Simulation summary

Calculations on the C_O-Ta_Hf complex in monoclinic HfO₂ [P2₁/c] (most stable geometry for each charge state) with HSE06 (remark: not checked against measurements) yield a relaxation volume in charge state +2 with the Fermi level at the valence band maximum of 0.6 Å^3 and a relaxation volume in charge state +2 with the Fermi level at the conduction band minimum of 0.7 Å^3. With DD-r²SCAN, we obtain for the F_N-Mn_Ga complex in hexagonal GaN (most stable geometry for each charge state) (remark: not checked against measurements) a relaxation volume in charge state +2 with the Fermi level at the valence band maximum of 7.2 Å^3, a relaxation volume in charge state +2 with the Fermi level at the conduction band minimum of 19.2 Å^3, a change in formation energy per unit tensile biaxial strain in the (001) plane for charge state +2 with the Fermi level at the valence band maximum of -277 meV/%, a dE_f/dε for uniaxial stress ∥ [100] (ε > 0 in tension, q = +2, E_F = E_VBM, min. over orientations) of -114 meV/% and a max ∂E_form/∂ε for [100] uniaxial stress, tension positive, maximum taken over orientations, charge state q = +2, ε_F = VBM of -83 meV/%. Calculations on interstitial Rh in alpha-Al2O3 [R-3c] (in its lowest form at each charge) with r²SCAN (remark: not checked against measurements) yield a relaxation volume in charge state +3 with the Fermi level at the valence band maximum of 18.7 Å^3, a relaxation volume in charge state +3 with the Fermi level at the conduction band minimum of 42.6 Å^3, a change in formation energy per unit tensile biaxial strain in the (001) plane for charge state +3 with the Fermi level at the valence band maximum of -3 meV/% and a strain derivative of the defect formation energy under uniaxial tension along [100], charge state +3, Fermi level at the VBM of -1 meV/%. With r²SCAN, we obtain for the Be_Al-Zr_Al complex in 2H-AlN (most stable geometry for each charge state) (remark: not checked against measurements) a relaxation volume in charge state 0 of 3.7 Å^3, a dE_f/dε for biaxial strain in the (001) plane, tension positive, q = 0 of -153 meV/%, a minimum ∂E_form/∂ε over orientations, uniaxial tension along [100] with lateral relaxation, charge state 0 of -56 meV/% and a strain sensitivity of the defect formation energy under [100] uniaxial tensile stress, signed maximum over orientations (q = 0) of -52 meV/%. With DD-r²SCAN, we obtain for the Be_Si-Mg_Si complex in 4H-SiC (most stable geometry for each charge state) (remark: the spin is unsure; not checked against measurements) a relaxation volume in charge state -1 with the Fermi level at the valence band maximum of 6.6 Å^3, a relaxation volume in charge state -1 with the Fermi level at the conduction band minimum of 6.1 Å^3, a change in formation energy per unit tensile biaxial strain in the (001) plane for charge state -1 with the Fermi level at the valence band maximum of -67 meV/%, a dE_f/dε for uniaxial stress ∥ [100] (ε > 0 in tension, q = -1, E_F = E_VBM, min. over orientations) of -65 meV/% and a max ∂E_form/∂ε for [100] uniaxial stress, tension positive, maximum taken over orientations, charge state q = -1, ε_F = VBM of 26 meV/%. With HSE06, we obtain for the point defect Niᵢ in cubic GaAs (most stable geometry for each charge state) a relaxation volume in charge state +1 with the Fermi level at the valence band maximum of 7.4 Å^3, a relaxation volume in charge state +1 with the Fermi level at the conduction band minimum of 26.2 Å^3, a lowest (most negative or least positive) strain derivative of the formation energy among defect orientations, (001) biaxial tension, charge state +1, Fermi level at the valence band maximum of -66 meV/%, a (dE_f/dε_∥)_max over orientations, (001) biaxial strain, tension positive, q = +1, E_F = E_VBM of -25 meV/%, a dE_f/dε for uniaxial stress ∥ [110] (ε > 0 in tension, q = +1, E_F = E_VBM, min. over orientations) of -32 meV/% and a max ∂E_form/∂ε for [110] uniaxial stress, tension positive, maximum taken over orientations, charge state q = +1, ε_F = VBM of -12 meV/%. With DD-r²SCAN, we obtain for the Zr_Si-Fᵢ complex in alpha-quartz SiO₂ [P3₂21] (most stable geometry for each charge state) (remark: not checked against measurements) a relaxation volume in charge state 0 of 28.4 Å^3. With r²SCAN, we obtain for the Zn_Ga-Zr_Ga complex in beta-Ga₂O₃ (most stable geometry for each charge state) (remark: not checked against measurements) a relaxation volume in charge state 0 of 12.0 Å^3, a dE_f/dε for biaxial strain in the (001) plane, tension positive, q = 0 of -182 meV/% and a slope of defect formation energy vs. axial tensile strain, uniaxial stress in the [100] direction, q = 0 of -42 meV/%. Calculations on the Mg_C-Hᵢ complex in cubic diamond (C) (most stable geometry for each charge state) with DD-r²SCAN (remark: the spin is unsure) yield a relaxation volume in charge state +1 with the Fermi level at the valence band maximum of 13.0 Å^3, a relaxation volume in charge state +1 with the Fermi level at the conduction band minimum of 13.9 Å^3, a change in formation energy per unit tensile biaxial strain in the (001) plane for charge state +1 with the Fermi level at the valence band maximum of -681 meV/%, a dE_f/dε for uniaxial stress ∥ [110] (ε > 0 in tension, q = +1, E_F = E_VBM, min. over orientations) of -365 meV/% and a max ∂E_form/∂ε for [110] uniaxial stress, tension positive, maximum taken over orientations, charge state q = +1, ε_F = VBM of -309 meV/%. With r²SCAN, we obtain for the point defect Sn_In in zinc-blende InP (most stable geometry for each charge state) a relaxation volume in charge state +1 with the Fermi level at the valence band maximum of 1.9 Å^3, a relaxation volume in charge state +1 with the Fermi level at the conduction band minimum of 15.6 Å^3, a change in formation energy per unit tensile biaxial strain in the (001) plane for charge state +1 with the Fermi level at the valence band maximum of -7 meV/% and a strain derivative of the defect formation energy under uniaxial tension along [110], charge state +1, Fermi level at the VBM of -4 meV/%. With PBEsol, we obtain for interstitial Ar in cubic Sc2O3 [Ia-3] (in the lowest form on its migration path) (remark: not checked against measurements) a relaxation volume in charge state 0 of 19.2 Å^3. Calculations on the Y_Hf-Hᵢ complex in ordered Hf₀.₅Zr₀.₅O₂ [Pc] (ordered alloy, ground-state structure in each charge state) with r²SCAN (remark: not checked against measurements) yield a relaxation volume in charge state 0 of 8.1 Å^3, a dE_f/dε for biaxial strain in the (001) plane, tension positive, q = 0 of -138 meV/% and a slope of defect formation energy vs. axial tensile strain, uniaxial stress in the [100] direction, q = 0 of -41 meV/%. Calculations on the F_O-N_O complex in zircon-type ZrSiO₄ (most stable geometry for each charge state) with r²SCAN (remark: not checked against measurements) yield a relaxation volume in charge state +1 with the Fermi level at the valence band maximum of 3.8 Å^3 and a relaxation volume in charge state +1 with the Fermi level at the conduction band minimum of 8.2 Å^3. Calculations on the Y_Zr-Y_Zr complex in monoclinic ZrO₂ (most stable geometry for each charge state) with r²SCAN (remark: the pair may not be bound; not checked against measurements) yield a relaxation volume in charge state -2 with the Fermi level at the valence band maximum of 15.0 Å^3, a relaxation volume in charge state -2 with the Fermi level at the conduction band minimum of 14.7 Å^3, a change in formation energy per unit tensile biaxial strain in the (001) plane for charge state -2 with the Fermi level at the valence band maximum of -276 meV/% and a strain derivative of the defect formation energy under uniaxial tension along [100], charge state -2, Fermi level at the VBM of -143 meV/%. With DD-r²SCAN, we obtain for the Ge_Si-O_N complex in beta-Si₃N₄ (most stable geometry for each charge state) (remark: not checked against measurements) a relaxation volume in charge state -1 with the Fermi level at the valence band maximum of 4.0 Å^3, a relaxation volume in charge state -1 with the Fermi level at the conduction band minimum of 1.7 Å^3, a change in formation energy per unit tensile biaxial strain in the (001) plane for charge state -1 with the Fermi level at the valence band maximum of -186 meV/%, a dE_f/dε for uniaxial stress ∥ [100] (ε > 0 in tension, q = -1, E_F = E_VBM, min. over orientations) of -137 meV/% and a max ∂E_form/∂ε for [100] uniaxial stress, tension positive, maximum taken over orientations, charge state q = -1, ε_F = VBM of 45 meV/%. With r²SCAN, we obtain for a vanadium interstitial in zinc-blende BN (in the lowest-energy configuration along its migration path) (remark: a rival form or path lies close; not checked against measurements) a relaxation volume in charge state +2 with the Fermi level at the valence band maximum of 19.2 Å^3 and a relaxation volume in charge state +2 with the Fermi level at the conduction band minimum of 20.3 Å^3. Calculations on Tc on Ga's site in zinc-blende GaP [F-43m] (in its lowest form at each charge) with DD-r²SCAN (remark: not checked against measurements) yield a relaxation volume in charge state +1 with the Fermi level at the valence band maximum of 0.2 Å^3, a relaxation volume in charge state +1 with the Fermi level at the conduction band minimum of -2.7 Å^3, a change in formation energy per unit tensile biaxial strain in the (001) plane for charge state +1 with the Fermi level at the valence band maximum of -1 meV/% and a strain derivative of the defect formation energy under uniaxial tension along [110], charge state +1, Fermi level at the VBM of -1 meV/%. Calculations on In on Ge's site next to S on Ge's site in diamond-cubic Ge [Fd-3m] (in its lowest form at each charge) with r²SCAN yield a relaxation volume in charge state +1 with the Fermi level at the valence band maximum of 11.9 Å^3, a relaxation volume in charge state +1 with the Fermi level at the conduction band minimum of 19.3 Å^3, a change in formation energy per unit tensile biaxial strain in the (001) plane for charge state +1 with the Fermi level at the valence band maximum of -69 meV/%, a dE_f/dε for uniaxial stress ∥ [110] (ε > 0 in tension, q = +1, E_F = E_VBM, min. over orientations) of -39 meV/% and a max ∂E_form/∂ε for [110] uniaxial stress, tension positive, maximum taken over orientations, charge state q = +1, ε_F = VBM of -28 meV/%. Calculations on C migration by the interstitial mechanism in Pd2Si [P-62m] (at the highest saddle for diffusion along [001], C next to 1 Si and 4 Pd, host Si displaced off the lattice sites) with r²SCAN (remark: rough, from a coarse k-mesh) yield a relaxation volume ΔV_rel of 13.0 Å^3. Calculations on Se on Si's site next to Sn on Si's site in diamond cubic Si [Fd-3m] (in its lowest form at each charge) with r²SCAN yield a relaxation volume in charge state 0 of 15.0 Å^3, a dE_f/dε for biaxial strain in the (001) plane, tension positive, q = 0 of -115 meV/%, a minimum ∂E_form/∂ε over orientations, uniaxial tension along [110] with lateral relaxation, charge state 0 of -71 meV/% and a strain sensitivity of the defect formation energy under [110] uniaxial tensile stress, signed maximum over orientations (q = 0) of -37 meV/%. Calculations on the point defect Ptᵢ in CuAu-type In₀.₅Ga₀.₅As (chemically ordered alloy, most stable configuration on the diffusion path) with r²SCAN (remark: a rival form or path lies close; not checked against measurements) yield a relaxation volume in charge state 0 of 19.8 Å^3. Calculations on Ti on Mg's site next to interstitial H in MgO [Fm-3m] (in its lowest form at each charge) with HSE06 (remark: not checked against measurements) yield a relaxation volume in charge state -1 with the Fermi level at the valence band maximum of 12.9 Å^3 and a relaxation volume in charge state -1 with the Fermi level at the conduction band minimum of 2.5 Å^3.